First-principles data

crystal & symmetry & system & method & remark & result \\
\hline
α-quartz SiO$_{2}$(0001) with 9.7 geminal silanols per nm² after substituting Cl for 6.3 OH per nm² & - & one impact of a neutral 25 eV Ar atom, incident along the normal, aimed at a point 0.1 Å from the highest Si atom, on a line that passes 1.97 Å from Cl 2.7 Å above the top and 1.32 Å from H 1.7 Å above the top, slab at 0 K, at the moment of the greatest force on the projectile & r2SCAN molecular dynamics & one trajectory, not a mean & force experienced by the projectile 27.1 eV/Å; projectile–nearest Cl distance 1.81 angstrom; depth of the incident particle beneath the highest host atom (negative when above) -0.94 angstrom \\
amorphous Ga-Zn-O with Ga:Zn = 5:1 & - & Ga atom (bonded to 4 O; 3.61 Å from the defect) at an O vacancy holding one H (charge -1; as H on metal; the missing O was bonded to 3 Ga; nearest metals Ga at 1.6 Å, Ga at 2.1 Å, Ga at 2.2 Å, Zn at 3.2 Å and Ga at 3.6 Å) & HSE06 on r2SCAN geometries & such values missed their lab check; a learned potential made the glass; metals trap two of the electrons & ⁷¹Ga quadrupolar coupling constant C_Q -27.5 MHz \\
Se-doped 2H-WS$_{2}$ (P63/mmc) with 1% of S sites substituted (3.7×10²⁰ cm⁻³) & - & bulk layered crystal, periodic array of neutral dopants, at the undoped r2SCAN+rVV10 lattice, no spin-orbit coupling & r2SCAN on r2SCAN+rVV10 geometries & the same calculation in HSE06 missed its lab check & theoretical change in the gap between the host-like VBM and CBM on doping -0.004 eV \\
monoclinic ZrO2 & P21/c & Ru on Zr's site, charge -1, spin 1/2, about C1 symmetry, nucleus: Zr with 7 O at 2.05 to 2.29 Å, 3.33 Å from the atom with the most spin & r2SCAN on HSE06 geometries & - & net unpaired spin inside the atomic Voronoi polyhedron 0.001 electrons \\